DFT results

Compound & Symmetry & Method & Result \\
\hline
monoclinic Li10Au3Zn4GaAl2As10(10-1) & C2 & r2SCAN & ionization potential 4.2 eV \\
cubic niobium boride NbB12(110) & Fm-3m & r2SCAN & surface energy 2.3 J/m² \\
tetragonal zinc beryllium telluride ZnBe4Te5 & I-4 & r2SCAN & shear modulus 38 GPa; Young's modulus 94 GPa \\
orthorhombic Cd3InAsSe2S & Pmm2 & r2SCAN & volume 28 Å³ per atom \\
hexagonal intermetallic Rh3Sn2Bi(10-10) & P6/mmm & r2SCAN & surface energy 1.2 J/m² \\
rhombohedral gold indium oxide Au3InO6 & R-3m & r2SCAN & energy of formation -0.5 eV per atom \\
Mg2VO3 & Immm & r2SCAN+U & largest atomic moment 2.18 μB; magnetisation 0.00 T; lead of parallel spins over the best other order -173 meV per magnetic atom \\
tetragonal cadmium zinc arsenide CdZnAs4 & P4_1 & r2SCAN+rVV10 & volume 25 Å³ per atom \\